First-principles data

We ran optB88-vdW on a (11-20) slab of V<sub>4</sub>N<sub>2</sub>PAs (space group P-6m2, #187) (4.5 Å thick layer) and found that its near-Fermi-level density of states (DOS, window half-width ≈ 0.2 eV) is 0.753 states/eV per atom. When a (110) film of NiAlP (about 12 Å thick (on the ordered crystal's own axes), with In for the outermost Al) is calculated with HSE06 hybrid DFT, the near-Fermi-level density of states (DOS, window half-width ≈ 0.2 eV) is 0.267 states/eV per atom. We ran r²SCAN+rVV10 on the (110) surface of Co3PtNi2 (space group C2/m) (9.7 Å film) and found that its near-Fermi-level density of states (DOS, window half-width ≈ 0.2 eV) is 0.877 states/eV per atom, its degree of spin polarisation around E<sub>F</sub> is -70.78 % and its highest spin moment of any atom is 2.201 μB. When the Mg-Pd-Zn compound Mg<sub>2</sub>Pd<sub>3</sub>Zn (space group P4/mmm, #123) is calculated with WC, the near-Fermi-level density of states (DOS, window half-width ≈ 0.2 eV) is 0.301 states/eV per atom.